Calculated properties

amorphous InGaO_x (In/Ga = 1/1), H on metal at an O vacancy holding one H (charge -1; with two electrons trapped on metals) / HSE06 on r2SCAN geometries (remark: such values missed their lab check, which had only other elements; a learned potential made the glass; some sites may ionize in a larger cell; some sites aren't minima in HSE06; some sites include a lasting rearrangement of the glass; most sites are probably less stable than at charge +1) / ²H nuclear quadrupole coupling constant C_Q (mean absolute value, 33 sites) 0.068 MHz / min. absolute ²H QCC (C_Q, 33 sites) 0.043 MHz / upper end of the range of ²H C_Q magnitudes at 33 sites 0.096 MHz / 1σ spread in the magnitude of C_Q(²H) across 33 sites 0.016 MHz / ²H quadrupole coupling constant magnitude C_Q averaged over the 3 sites where the ²H bonds to 1 Ga 0.079 MHz / ²H quadrupole coupling constant magnitude C_Q averaged over the 6 sites where the ²H bonds to 1 In 0.052 MHz
amorphous indium gallium zinc oxide with an atomic ratio of In:Ga:Zn = 5:1:3, H on metal at an O vacancy holding two H (charge +2) / DFT-r2SCAN (remark: such values missed their lab check, which had only other elements; a learned potential made the glass; some sites include a lasting rearrangement of the glass) / ²H nuclear quadrupole coupling constant C_Q (mean absolute value, 6 sites) 0.052 MHz / min. absolute ²H QCC (C_Q, 6 sites) 0.044 MHz / upper end of the range of ²H C_Q magnitudes at 6 sites 0.064 MHz / 1σ spread in the magnitude of C_Q(²H) across 6 sites 0.009 MHz